DFT results

## La4Mg3Ge (P4/mmm), Pb replacing Mg (Pb_Mg) (14-fold site), 1 of 12 replaced
mBEEF results
remark: doubtful: it includes the strain energy of another functional's geometry
energy of substitution: -1.41 eV

## Cu2Ag3La2 (C2/m), Au replacing Ag (Au_Ag) (11-fold site), 1 of 12 replaced
DFT (PBEsol) results
energy of substitution: -0.76 eV

## SnInMg6 (P4/mmm), Pb replacing In (Pb_In), 1 of 8 replaced
DFT-LDA results
remark: doubtful: it includes the strain energy of another functional's geometry
energy of substitution: 0.20 eV

## ilmenite-type magnesium metagermanate, Ru replacing Ge (Ru_Ge), 1 of 8 replaced
DFT-LDA results
remark: doubtful: it includes the strain energy of another functional's geometry
energy of substitution: 3.38 eV

## Pb3Sn3SeTe5 (P2/m), Bi substituting for Pb (next to 6 Te), 1 in 6
MACE-MPA-0 (machine-learned potential) results
energy of substitution: 0.42 eV

## MoTa5N6 (P31m), C replacing N (C_N) (next to 5 Ta), 1 of 18 replaced
DFT (PBEsol) results
energy of substitution: 1.18 eV

## Zn2Pd2Ca (P4/mbm), In replacing Pd (In_Pd), 1 of 12 replaced
r2SCAN+SOC results
remark: doubtful: it includes the strain energy of another functional's geometry
energy of substitution: 1.48 eV

## Cr3C2 (chrome carbide) (R-3c), Fe replacing Cr (Fe_Cr), 1 of 24 replaced
DFT (PBEsol) results
remark: doubtful: the cells may be in different spin or electronic states, so their differences needn't come from the stated change
energy of substitution: 0.39 eV

## Sr5Au4Ge (P4/mmm), Ba substituting for Sr (site 3 of 3), 1 in 20
MACE-MPA-0 (machine-learned potential) results
energy of substitution: 0.13 eV

## LiNiH3 (Pm-3m), F substituting for H, 1 in 24
DFT (PBEsol) results
energy of substitution: -2.00 eV

## WC-type niobium nitride, Sn replacing Nb (Sn_Nb), 1 of 18 replaced
r2SCAN meta-GGA results
energy of substitution: 5.43 eV

## Al4CuMo (I4/mmm), Ge replacing Al (Ge_Al), 1 of 16 replaced
r2SCAN meta-GGA results
energy of substitution: 0.43 eV

## keatite (silica), Pd replacing Si (Pd_Si) (site 1 of 2), 1 of 12 replaced
r2SCAN+rVV10 results
energy of substitution: 10.79 eV

## YGe (Pnma), In replacing Ge (In_Ge), 1 of 16 replaced
HSE06 hybrid DFT results
remark: doubtful: it includes the strain energy of another functional's geometry
energy of substitution: 0.92 eV

## Ba2TiRuO6 (Cmmm), Cs substituting for Ba, 1 in 6
vdW-DF2 results
remark: doubtful: it includes the strain energy of another functional's geometry
energy of substitution: 4.48 eV

## Al3In2ScN6 (Cm), Ge replacing Al (Ge_Al) (site 2 of 3), 1 of 9 replaced
PET-OMat-S (machine-learned potential) results
energy of substitution: 2.53 eV

## In3Al2PSb4 (Cm), Ga substituting for In (site 2 of 3), 1 in 9
HSE06 hybrid DFT results
remark: doubtful: it includes the strain energy of another functional's geometry
energy of substitution: -0.09 eV

## W3MoS3Se5 (Pm), Sb substituting for Mo, 1 in 4
optB88-vdW results
remark: doubtful: it includes the strain energy of another functional's geometry
energy of substitution: 4.98 eV

## TiWHf2O8 (Pm), Cl replacing O (Cl_O) (site 6 of 8), 1 of 16 replaced
r2SCAN meta-GGA results
remark: doubtful
energy of substitution: 3.48 eV

## Ca2SnO4 (calcium orthostannate) (Pbam), Na replacing Ca (Na_Ca), 1 of 8 replaced
r2SCAN meta-GGA results
energy of substitution: 5.16 eV

## SrVO3 (P21/m), Nb substituting for V, 1 in 6
r2SCAN+D3(BJ) results
remark: doubtful: it includes the strain energy of another functional's geometry
energy of substitution: 0.36 eV

## stannite HgCu2GeS4 (I-42m), Se replacing Ge (Se_Ge), 1 of 5 replaced
vdW-DF3-opt2 results
energy of substitution: 2.28 eV

## In3Pt7 (P-1), Au replacing Pt (Au_Pt) (site 1 of 4), 1 of 21 replaced
r2SCAN meta-GGA results
energy of substitution: 0.40 eV

## hexagonal pentatitanium trisilicide, Na replacing Si (Na_Si), 1 of 12 replaced
r2SCAN+D3(BJ)-ATM results
energy of substitution: 5.85 eV